{"formula": "rutile titanium dioxide", "sg": "#136", "case": "Cu-for-Ti substitution, net spin 2 μB at charge -1 and 1 μB at charge -2", "xc": "HISS", "remark": "depends on the cell's size; such values missed their lab check", "Franck–Condon shift dFC in charge state -1, from the geometry of charge state -2 [eV]": 0.95, "HR factor, q = -1, starting at the q = -2 geometry": 19, "accepting-mode phonon energy ħΩ for charge state -1, along the -1/-2 configuration coordinate [meV]": 42, "Franck–Condon shift dFC in charge state -2, from the geometry of charge state -1 [eV]": 0.95, "HR factor, q = -2, starting at the q = -1 geometry": 19, "accepting-mode phonon energy ħΩ for charge state -2, along the -1/-2 configuration coordinate [meV]": 42}
{"formula": "sapphire (aluminum oxide)", "case": "complex of a Ga-for-Al substitution and an interstitial H atom, net spin 1 μB at charge -2 and 0 μB at charge -3, in a metastable form at charge -3", "xc": "HSE06 hybrid DFT", "remark": "the pair isn't bound at some charges; such values missed their lab check", "Franck–Condon shift dFC in charge state -2, from the geometry of charge state -3 [eV]": 1.48, "HR factor, q = -2, starting at the q = -3 geometry": 22, "accepting-mode phonon energy ħΩ for charge state -2, along the -2/-3 configuration coordinate [meV]": 59, "Franck–Condon shift dFC in charge state -3, from the geometry of charge state -2 [eV]": 1.30, "HR factor, q = -3, starting at the q = -2 geometry": 20, "accepting-mode phonon energy ħΩ for charge state -3, along the -2/-3 configuration coordinate [meV]": 57}
{"formula": "monoclinic zirconium dioxide", "case": "Tc-for-Zr substitution, net spin 0 μB at charge +3 and 1 μB at charge +2", "xc": "HISS", "remark": "such values missed their lab check", "Franck–Condon shift dFC in charge state +3, from the geometry of charge state +2 [eV]": 0.95, "HR factor, q = +3, starting at the q = +2 geometry": 20, "accepting-mode phonon energy ħΩ for charge state +3, along the +3/+2 configuration coordinate [meV]": 39, "Franck–Condon shift dFC in charge state +2, from the geometry of charge state +3 [eV]": 1.04, "HR factor, q = +2, starting at the q = +3 geometry": 23, "accepting-mode phonon energy ħΩ for charge state +2, along the +3/+2 configuration coordinate [meV]": 38}
{"formula": "4H-SiC", "sg": "P63mc", "case": "Ge on Si's site next to Mg on Si's site, on the hexagonal site of Si and the quasi-cubic site of Si, net spin 2 μB at charge 0 and 1 μB at charge -1", "xc": "HISS", "remark": "the pair isn't bound at some charges; such values missed their lab check", "Franck–Condon shift dFC in charge state 0, from the geometry of charge state -1 [eV]": 0.41, "HR factor, q = 0, starting at the q = -1 geometry": 5.7, "accepting-mode phonon energy ħΩ for charge state 0, along the 0/-1 configuration coordinate [meV]": 64, "Franck–Condon shift dFC in charge state -1, from the geometry of charge state 0 [eV]": 0.46, "HR factor, q = -1, starting at the q = 0 geometry": 6.0, "accepting-mode phonon energy ħΩ for charge state -1, along the 0/-1 configuration coordinate [meV]": 69}